Simulation summary

## N_Si near the interface of SiO2 with the polar (0001) and (000-1) faces of 4H-SiC, C-coordinated site (CN = 4) in 4H-SiC, d = 0.6 Å from interface 2, (000-1) C face in contact with SiO2
HISS results
remark: one site in one model; one charge is only metastable; includes a wider rearrangement of the stack; its depth differs with its charge; the same calculation in HSE06 missed its lab check
transition level above valence band of 4H-SiC (+3/+2): -1.22 eV
transition level above valence band of 4H-SiC (+2/+1): -0.54 eV